Compound & Symmetry & Functional & Wavenumber of the lowest-lying optical phonon at the Brillouin zone centre (negative if imaginary) [cm^-1] \\
\hline
CdHgPtGd & F-43m & GGA-PBE & 52.28 \\